Simulation summary

RPBE//rev-vdW-DF2 run on CO* on Mo(321), simulation cell of 1.11 nm² in the surface plane (remark: the surface itself rearranges; at best metastable in rev-vdW-DF2; a forced packing, past saturation; lies above a mixture of thinner and denser layers in rev-vdW-DF2) finished: average E_ads at 18.9 adsorbates/nm², negative for exothermic adsorption = -0.43 eV